First-principles data

1. rhombohedral Ti2NbMoC4 (R-3m, rhombohedral), (11-20) surface, 6.1 Å thick: DFT-PBEsol electron work function 4.05 eV